We ran DD-PBE0 on HSE06 geometries on the Se_O defect in Ga1 In1 O4 Zn1 in P2/m (Ga and Zn ordered in rows, charge +1, spin 1/2, on the O site with 2 Ga and 2 Zn at a mean 2.03 Å, about Cs symmetry, nucleus: Ga with 3 O at 1.81 to 1.88 Å and 1 Se at 2.33 Å, 2.33 Å from the atom with the most spin, mean of 2 alike) (remark: this charge is never the stable one; the isotropic part lacks core polarization) and found that its ⁶⁹Ga isotropic hyperfine coupling is -40.2 MHz and its anisotropic part (A∥ − a_iso)/2 of the ⁶⁹Ga hyperfine interaction is -1.18 MHz.

When the Ge_N defect in Ga1 N1 (charge +2, spin 3/2, about C3v symmetry, nucleus: Ga with 4 N at 1.95 to 1.96 Å, 3.31 Å from the atom with the most spin) is calculated with r2SCAN on HSE06 geometries (remark: the isotropic part lacks core polarization; in a test radical the isotropic part was over 25% off the all-electron value), the ⁶⁹Ga isotropic hyperfine coupling is -6.45 MHz and the anisotropic part (A∥ − a_iso)/2 of the ⁶⁹Ga hyperfine interaction is -0.01 MHz.

When the V_Ga defect in monoclinic Ga2O3 (charge -1, spin 1, on the Ga site with 4 O at a mean 1.84 Å, about C2h symmetry, nucleus: Ga with 6 O at 1.92 to 2.09 Å, 1.97 Å from the atom with the most spin, mean of 4 alike) is calculated with HSE06 hybrid DFT (remark: the isotropic part lacks core polarization), the ⁶⁹Ga isotropic hyperfine coupling is -43.2 MHz and the anisotropic part (A∥ − a_iso)/2 of the ⁶⁹Ga hyperfine interaction is -0.22 MHz.

We ran DD-PBE0 on HSE06 geometries on the Ga_As defect in As1 Ga1 (charge -1, spin 1/2, about C3v symmetry, nucleus: Ga with 4 Ga at 2.38 to 2.55 Å, part of the defect and with the most spin) (remark: the isotropic part lacks core polarization) and found that its ⁶⁹Ga isotropic hyperfine coupling is -41.0 MHz and its anisotropic part (A∥ − a_iso)/2 of the ⁶⁹Ga hyperfine interaction is 61.6 MHz.